First-principles data

compound	space group	functional	Θ_D (elastic) [K]
La6GeSe5	C2/m, #12	PBEsol	264.9
Cu2ZnCdGa2S6	P1, #1	HSE06	328.5